First-principles data

## (101) surface of α-cristobalite SiO2 with a single-silanol density of 4.9 nm⁻², C atom (in a molecule with no bond to the surface; bonded to 3 C and Ru; one of 3 alike) of intact adsorbed (2,4-dimethylpentadienyl)(ethylcyclopentadienyl)ruthenium, areal coverage of 0.61 per square nanometer
r²SCAN+rVV10 results
shortest bond length C-C: 1.43 Å
longest bond length C-C: 1.50 Å
bond length C-Ru: 2.17 Å
height above the adsorbate-free surface's top heavy atom: 2.4 Å